Formula, Space group, Method, Shear modulus [GPa], Tensile modulus [GPa], expt.
L12 ZrAl3, Pm-3m, r2SCAN+rVV10, 76, 187, ZrAl3 (phase not stated): Young's modulus 196 GPa (phase of the measured sample not explicitly stated)
nickel sulfate, Cmcm, r2SCAN+U+rVV10, 62, 153, -
LiAg3Au3 intermetallic, P63/m, r2SCAN, 27, 75, -
Zr10Al3Sb3 (zirconium aluminum antimonide), P-62m, r2SCAN, 64, 161, -